Bi2PtSe (No. 166) was studied in DFT-HSE06, where its calculated energy band gap equals 0.0 eV.
Within DFT-r2SCAN, AuRhLa2C (No. 123) is found to have an ε_2^inter(3 eV) of 6.1 and an ε_2^inter(5 eV) of 7.6.
Within r2SCAN+rVV10, BiLa6Se5 (No. 12) is found to have a nearest-neighbour bond length d(La–Se) of 2.99 Å and a nearest-neighbour bond length d(La–Bi) of 3.19 Å.
Within DFT-r2SCAN, Sn3Zn2Ba2 (No. 63) is found to have an average atomic basin volume of barium from Bader analysis of 28.6 Å^3, an average atomic basin volume of zinc from Bader analysis of 21.0 Å^3 and an average atomic basin volume of tin from Bader analysis of 35.5 Å^3.
TcRe3 (No. 194) was studied in DFT-r2SCAN, where its principal component of the electric field gradient at the rhenium site equals -6.13 ×10²¹ V/m², its Re quadrupolar asymmetry parameter η_Q equals 0.40, its unsigned quadrupole coupling constant (QCC) of Re equals 287 MHz, its position of the highest-frequency peak in the rhenium NQR spectrum equals 83.7 MHz, its principal component of the electric field gradient at the technetium site equals -2.41 ×10²¹ V/m² and its Tc quadrupolar asymmetry parameter η_Q equals 0.00.
Li6Mn2O7 (P-1) was studied in DFT-HSE06, where its max abs(m) in Mn atomic spheres equals 2.56 μ_B.
Within r2SCAN+rVV10, C4H13GaN2 (No. 2) is found to have an effective mass m_n* for electrons 18° away from [110] of 0.65 m₀, a m_e* (18° from c*) of 0.72 m₀ and an effective mass m_n* for electrons 22° away from [1−1−1] of 0.78 m₀.
Within DFT-r2SCAN, Al4Mn3 (No. 12) is found to have a maximum sphere-projected spin moment of 3.38 μ_B.